| formula | space group | functional | result |
|---|---|---|---|
| C13H13N3O2 | P21 | r2SCAN+rVV10 | energy above hull 284 meV/atom; cohesive energy 4.93 eV/atom; density 1.42 g/cm³ |
| copper ruthenium oxide CuRuO4 | No. 30 | DFT-r2SCAN | nearest neighbours (Ru–O) 1.88 Å; nearest neighbours (Cu–O) 1.95 Å |
| intermetallic CaIr2Al5 | No. 71 | DFT-r2SCAN | mean Bader basin volume (Ca) 14.4 Å³; mean Bader basin volume (Ir) 39.7 Å³; mean Bader basin volume (Al) 10.1 Å³ |
| intermetallic Mg2RhPt5 | No. 55 | DFT-r2SCAN | volume 15 Å³ per atom |
| francium rhodium oxide Fr4RhO5 | No. 79 | r2SCAN shifted to the HSE06 gap | refractive index at 589 nm (across c) 3.01; refractive index at 589 nm (along c) 2.20 |
| ZnTiAs2O6 | No. 6 | DFT-r2SCAN | hole mass (along b) 2.3 m_e; hole mass (at 7° from c) 3.0 m_e; hole mass (at 7° from the normal to the bc plane) 11 m_e |
| Y2Ag2Te3Se | No. 8 | r2SCAN+rVV10 | calculated band gap 0.9 eV |
| Tl2CrPu3O12 | C2/m | r2SCAN shifted to the HSE06 gap | refractive index at long wavelengths 2.46; electronic permittivity 6.06; refractive index at 589 nm 3.08; birefringence at long wavelengths 0.164; birefringence at 589 nm 0.499; onset of direct absorption at 1 per μm 2.05 eV |